Calculated properties

Calculations on P on Si's site next to interstitial H in 3C-SiC (F-43m) (3C polytype, charge 0, C3v symmetry) with PBEsol at r2SCAN's lattice (remark: the defect has a further local mode, which wasn't calculated) yield a bond length P-H (at the defect) of 1.759 Å.